Computed values

Crystal	Space group	Functional	Electronic density of states near the Fermi level (within about 0.2 eV) [states/eV per atom]
CHfNZr	R3m	LAK	0.226